DFT results

Calculations on Pb3HfZr2O9 in P3m1 with DFT-LDA yield a hole mass (harmonic mean over directions) of 0.863 m_e. Calculations on wurtzite BP in P63mc (+0.5% biaxial strain in the (0001) plane) with r²SCAN yield a hole mass (harmonic mean over directions) of 0.342 m_e, an energy relative to the unstrained cell of 0.804 meV/atom and a mean in-plane stress, positive in tension of 2.377 GPa. Calculations on cubic Ba1 Ca1 O6 Ti2 in No. 225 ((111) biaxial strain, ε = -0.75%) with r²SCAN+SOC (remark: doubtful: the result may have an error that comes from the set-up or the analysis) yield a hole mass (harmonic mean over directions) of 1.185 m_e. With GGA-PBEsol, we obtain for trigonal B1 In1 N2 in No. 156 (remark: doubtful: the gap is so narrow that the bands may be inverted) a hole mass (harmonic mean over directions) of 0.190 m_e. Calculations on wurtzite MgO (under +5.4% shear between [1-100] and [0001]) with DFT-LDA yield a hole mass (harmonic mean over directions) of 1.006 m_e. Calculations on hexagonal Al1 In1 O3 in No. 194 ((0001) biaxial strain, ε = +0.75%) with LAK yield a hole mass (harmonic mean over directions) of 1.501 m_e, an energy relative to the unstrained cell of 0.950 meV/atom and a mean in-plane stress, positive in tension of 2.377 GPa. Calculations on monoclinic Li5 O5 Sb1 in No. 12 (under uniaxial strain of +1.5% in the [001] direction) with GGA-PBEsol (remark: doubtful) yield a hole mass (harmonic mean over directions) of 1.488 m_e. Calculations on ThO2 in Fm-3m (-1% biaxial strain in the (001) plane) with GGA-PBEsol (remark: doubtful) yield a hole mass (harmonic mean over directions) of 1.176 m_e. Calculations on orthorhombic Bi1 Ca2 Nb1 O6 in No. 25 with GGA-PBEsol (remark: doubtful) yield a hole mass (harmonic mean over directions) of 1.181 m_e. Calculations on orthorhombic Mg1 O3 Zn2 in No. 44 (pressure: 5 GPa) with GGA-PBE (remark: doubtful) yield a hole mass (harmonic mean over directions) of 0.688 m_e. Calculations on Ga2AlAs3 in Imm2 (+2% biaxial strain in the (001) plane) with GLLB-SC yield a hole mass (harmonic mean over directions) of 0.155 m_e. With rev-vdW-DF2, we obtain for MgGeAs2 in I-42d a hole mass (harmonic mean over directions) of 0.140 m_e.